DFT results

crystal & system & functional & remark & log10(net TOF / s⁻¹) at 150 °C, without competing reactions & log10(net TOF / s⁻¹) at 250 °C, without competing reactions & log10(net TOF / s⁻¹) at 350 °C, without competing reactions \\
\hline
SiOCH model surface of methylated a-SiO$_2$ (2.8 Si-CH$_3$/nm², 1.4 OH/nm²) & reaction O-[C3H9Si]* + Ru(EtCp)2 → O-Ru(EtCp)* + [C3H9Si]EtCp (Ru(EtCp)2 = bis(ethylcyclopentadienyl)ruthenium) at a full inhibitor layer of (dimethylamino)trimethylsilane (bound by SiMe3(NMe2) + H* → SiC3H9* + C2H7N; 0.7 per nm²), cell footprint 1.45 nm², gas pressure set to 10 Pa & transition-state theory on optB88-vdW//r²SCAN+rVV10 & not checked against measurements; a higher saddle may lie on the way; from a constrained structure, not a true saddle; one patch of a glass that a learned potential made; the slab may have a lower form; with estimated vibrations & -35.7 & -28.4 & -23.7 \\